formula	space group	case	theory	remark	DFT-r2SCAN transition-state energy for bond cleavage in H2S [eV]
TmNiB4 (thulium nickel boride)	Pbam, No. 55	(211) surface plane	r2SCAN	on (211), S next to B and Tm, H to Tm, at a higher saddle than the lowest, with the bond at 1.45 Å	-0.131
(100) intermetallic Sc6Ni5Ru surface	Cmmm, No. 65	-	r2SCAN	on (100), S nearest to Sc, H to Ni, at a higher saddle than the lowest, with the bond at 1.45 Å	-0.49